| compound | space group | system | method | remark | result |
|---|---|---|---|---|---|
| FeTiSi | P63/mmc, no. 194 | - | DFT (r2SCAN) | - | near-Fermi-level density of states (DOS, window half-width ≈ 0.2 eV) 0.772 states/eV per atom |
| AgY4Mg3 | P4/mmm, no. 123 | -1.5% isotropic strain within the (110) plane | DFT (r2SCAN) | - | near-Fermi-level density of states (DOS, window half-width ≈ 0.2 eV) 0.957 states/eV per atom; strain energy per atom 3.937 meV per atom; mean in-plane stress σ_∥ (positive = tensile) -1.664 GPa |
| Ta8Ge | I4/mmm, no. 139 | lattice fixed to that of Ta8Sn | OFR2 | - | near-Fermi-level density of states (DOS, window half-width ≈ 0.2 eV) 0.964 states/eV per atom |
| In3GaN2As2 | Pmm2 | - | OFR2 | - | near-Fermi-level density of states (DOS, window half-width ≈ 0.2 eV) 0.152 states/eV per atom |
| Al4CuCaGe2 | R-3m, no. 166 | - | DFT-PBEsol | - | near-Fermi-level density of states (DOS, window half-width ≈ 0.2 eV) 0.208 states/eV per atom |
| VZrCaSrO6 | F-43m, no. 216 | - | TPSS | - | near-Fermi-level density of states (DOS, window half-width ≈ 0.2 eV) 0.310 states/eV per atom; spin polarization around the Fermi energy 99.30 %; maximum local spin moment 0.904 μ_B |
| Ga4Pt5Mn | P4/mmm, no. 123 | - | DFT-PBEsol | - | near-Fermi-level density of states (DOS, window half-width ≈ 0.2 eV) 0.355 states/eV per atom; spin polarization around the Fermi energy -2.68 %; maximum local spin moment 3.777 μ_B |
| V7Ru | I4/mmm | -4.5% uniaxial strain along [001] | optB88-vdW | - | near-Fermi-level density of states (DOS, window half-width ≈ 0.2 eV) 0.980 states/eV per atom |
| RhIrFe4Si2 | P-4m2, no. 115 | - | vdW-DF-cx | - | near-Fermi-level density of states (DOS, window half-width ≈ 0.2 eV) 0.515 states/eV per atom; spin polarization around the Fermi energy -15.12 %; maximum local spin moment 2.747 μ_B |
| Ir3AgNiRh | Amm2, no. 38 | - | BEEF-vdW | - | near-Fermi-level density of states (DOS, window half-width ≈ 0.2 eV) 1.503 states/eV per atom |
| NiSc5 | C2/m, no. 12 | at a pressure of 4 GPa | BLYP | - | near-Fermi-level density of states (DOS, window half-width ≈ 0.2 eV) 1.300 states/eV per atom |
| ZnIr3La4 | Pmm2, no. 25 | +1.5% axial strain in the [100] direction | vdW-DF-cx | - | near-Fermi-level density of states (DOS, window half-width ≈ 0.2 eV) 0.661 states/eV per atom |
| AuIn2 | Fm-3m | +1.8% shear strain between [001] and [110] | rev-vdW-DF2 | doubtful: the k-mesh, or the interpolation on it, may be too coarse | near-Fermi-level density of states (DOS, window half-width ≈ 0.2 eV) 0.346 states/eV per atom; average band velocity magnitude at E_F 11.39 10⁵ m/s |
| Y2TeS | P63/mmc | - | DFT (r2SCAN) | - | near-Fermi-level density of states (DOS, window half-width ≈ 0.2 eV) 0.273 states/eV per atom; modulus of rigidity (Hill average) 45.98 GPa; Hill Young's modulus E_H 115.8 GPa; second-order elastic constant C11 121.9 GPa; second-order elastic constant C12 49.43 GPa; second-order elastic constant C13 60.84 GPa |
| NpAsTe | P4/nmm, no. 129 | +2% axial strain in the [001] direction | DFT-PBEsol | - | near-Fermi-level density of states (DOS, window half-width ≈ 0.2 eV) 2.571 states/eV per atom; spin polarization around the Fermi energy 92.63 %; maximum local spin moment 3.420 μ_B; strain energy per atom 1.733 meV per atom; stress along the uniaxial loading direction (positive for tension) 1.335 GPa |
| Ti2Si | I4/mcm, no. 140 | lattice fixed to that of Ti2Ge | DFT (LDA) | - | near-Fermi-level density of states (DOS, window half-width ≈ 0.2 eV) 0.622 states/eV per atom |